Calculated properties

Nb5Ga3 (No. 140), (301)-oriented surface
functional: r²SCAN
work function Φ: 4.13 eV

CeRh2Au (No. 225), (110)-oriented surface
functional: r²SCAN
work function Φ: 3.89 eV

MgCd (No. 51), (111)-oriented surface
functional: r²SCAN
work function Φ: 3.93 eV

La2Pd3Al2 (No. 63), (021)-oriented surface
functional: r²SCAN
work function Φ: 3.22 eV

BaAu3In3 (No. 59), (120)-oriented surface
functional: r²SCAN
work function Φ: 3.64 eV

Zr3Nb2Ge3 (P63/mcm), (11-22) surface
functional: r²SCAN
work function Φ: 3.82 eV

Pt2CdSb (No. 57), (120)-oriented surface
functional: r²SCAN+rVV10
work function Φ: 4.58 eV

MoCoP2 (No. 194), (10-12)-oriented surface, spin-unpolarized
functional: r²SCAN
work function Φ: 4.86 eV

YRhGe2 (No. 71), (103)-oriented surface
functional: r²SCAN
work function Φ: 4.02 eV

NiAs-type CrSb (P63/mmc), (21-30) surface
functional: r²SCAN
work function Φ: 4.59 eV

MnP-type rhodium monoarsenide, (001)-oriented surface
functional: r²SCAN+rVV10
work function Φ: 4.83 eV

ScC (Pnma), (210) surface
functional: GGA-PBEsol
work function Φ: 3.48 eV

Fe5Ni3 (No. 65), (401)-oriented surface
functional: r²SCAN
work function Φ: 4.89 eV

FeNi4 (No. 65), (010)-oriented surface
functional: r²SCAN
work function Φ: 4.70 eV
lab value: FeNi4 (Fm-3m): work function 5 eV

ThWSi2 (No. 62), (103)-oriented surface
functional: LDA
work function Φ: 4.11 eV

Heusler Pd2ZrIn, (211)-oriented surface
functional: r²SCAN
work function Φ: 3.93 eV

Gd4Ni3C5 (No. 12), (001)-oriented surface
functional: r²SCAN
work function Φ: 2.60 eV

Hf2Ni3Al5 (No. 36), (010)-oriented surface, spin-unpolarized
functional: r²SCAN
work function Φ: 4.21 eV

Ho2SnTe (No. 141), (001)-oriented surface
functional: r²SCAN
work function Φ: 3.96 eV

V6MnGa (No. 166), (11-26)-oriented surface
functional: r²SCAN
work function Φ: 3.79 eV

GdTl (No. 123), (101)-oriented surface
functional: r²SCAN
work function Φ: 3.64 eV

Mn3Fe2Ge3 (No. 193), (10-12)-oriented surface
functional: r²SCAN
work function Φ: 4.45 eV

Zr8C5 (No. 166), (0001)-oriented surface
functional: r²SCAN
work function Φ: 4.56 eV

CaGaN (P4/nmm), (110) surface
functional: r²SCAN
work function Φ: 3.35 eV